First-principles data

compound; space group; system; functional; remark; result; measured
IrCo3Ni2; P-3m1; -; PET-OMat-S (machine-learned potential); without LO-TO splitting; highest phonon wavenumber at q = 0 (without LO–TO splitting) 262 cm^-1; -
MgSn2SSe2; P-3m1; neutral S vacancy, 24-atom cell, from the pure elements; DFT-r2SCAN; -; defect formation energy 2.18 eV; -
monoclinic LaLuTaNbO8; P2, monoclinic; -; TPSS; doubtful: it includes the strain energy of another functional's geometry; alloy formation enthalpy from the P2 parent compounds Lu2TaNbO8 and La2TaNbO8 19.36 meV per atom; -
cubic perovskite BaSnO3; -; -; rSCAN; -; "theoretical largest energy gap near the Fermi level 1.490 eV; theoretical electronic gap between occupied and empty levels 1.490 eV"; band gap 3.0 eV (cubic perovskite, indirect, approximate)